Simulation summary

compound & symmetry & system & measured & functional & remark & result \\
\hline
ε-InSe & - & under 2 GPa & - & r²SCAN+D3(BJ) & - & volume 27.8 Å³/atom \\
PdSe2F & C2221 & +1% uniaxial strain along [100] & - & r²SCAN+rVV10 & - & density of states within about 0.2 eV of the Fermi level 0.486 states/eV per atom; energy relative to the unstrained cell 0.218 meV/atom; uniaxial stress, positive in tension 0.405 GPa \\
MgSiSb2 & Pna21 & - & - & DFT-HSE06 & - & theoretical band gap 1.29 eV \\
ZnCuAuPd & Pmmm & - & - & SevenNet-l3i5 (machine-learned potential) & without LO-TO splitting & top optical phonon 184 cm-1 \\
Se & C2/m & under 2 GPa & Se (phase not stated) at ambient pressure: density 4.79 g/cm³ (one of several solid forms) & rVV10 & - & lattice constant a 7.071 Å; lattice constant b 3.853 Å; lattice constant c 4.503 Å; density 4.992 g/cm³; mean distance to the nearest neighbour 2.376 Å; shortest distance from Se to its first shell of neighbours 2.376 Å \\
Be4CsP3 & P4/mmm & - & - & DFT-r2SCAN & doubtful & mean electronic relative permittivity 7.345; long-wavelength refractive index (mean over directions) 2.710 \\
Ni2HfSi2 & I4/mmm & - & - & DFT (LDA) & - & density of states within about 0.2 eV of the Fermi level 0.519 states/eV per atom \\
Ga2Zn2LaSr & P-3m1 & - & - & DFT-PBEsol & - & resistivity times mean free path, ρλ (in the basal plane) 19.78 10⁻¹⁶ Ω m²; resistivity times mean free path, ρλ (along c) 23.97 10⁻¹⁶ Ω m²; Poisson's ratio (Hill average) 0.226; longitudinal speed of sound in a polycrystal 4.002 km/s; transverse speed of sound in a polycrystal 2.381 km/s; elastic Debye temperature 275.0 K \\
Mg3CaAsSe2Cl & Immm & - & - & DFT-HSE06 & - & theoretical band gap 1.78 eV \\
As4O7 & P-1 & - & - & DFT (LDA) & - & theoretical band gap 2.42 eV \\
La2O2Se & I4/mmm & biaxially strained by +0.5% in the (001) plane & - & r²SCAN+rVV10 & - & theoretical smallest direct gap 3.000 eV \\
AgNaN2O6 & R-3 & - & - & DFT (LDA) & doubtful: it includes the strain energy of another functional's geometry & energy of mixing from NaNO3 and AgNO3 in the R-3c structure -2.456 meV/atom \\